First-principles data

compound	system	functional	remark	oxygen 1s ionisation energy referred to the adsorbate-free surface's vacuum level after calibration against a single measured line [eV]	O 1s chemical shift referenced to the substrate's own O 1s line [eV]
α-cristobalite SiO2(101) surface with 4.9 single silanol groups per nm²	O atom (in C6H20HfN3O3Sn; bonded to H and Hf; one of 2 alike) of the adsorbed product of the step Hf-O-H* + Sn(NMe2)4 → Hf-O-Sn(NMe2)3* + HNMe2 (earlier: HfCl4 binds at O-H and loses Cl as HCl, then H2O replaces the grafted group's Cl with OH, releasing HCl (three times)), coverage 0.61 per nm²	PBEsol ΔSCF on r²SCAN+rVV10 geometries	its lab check passed, but had no case like this; the product may have lower forms	537.43	-0.51